Simulation summary

Compound  System  Theory  Remark  log₁₀ of the forward rate constant k_f (s⁻¹) at 200 °C  log₁₀ of the forward rate constant k_f (s⁻¹) at 300 °C  log₁₀ of the forward rate constant k_f (s⁻¹) at 400 °C  log10 k_b (s⁻¹ per site, unit coverages) at 300 °C
the reaction CH3CH2I* → CH2CH2I* + H* on Ir(111) precovered with 1.9 (EtCp) per nm²  1.61 nm² cell  harmonic transition-state theory on RPBE//rev-vdW-DF2  further bonds break past the saddle  8.9  9.6  10.1  10.2